compound	symmetry	functional	CIELAB lightness L*	CIELAB a* (+ red, − green)	b*	colour coordinate C* (CIELAB)
Rh3Ca2As	R-3m, no. 166	r2SCAN	81	4	4	6
Bf-TiB	-	r2SCAN	72	5	1	5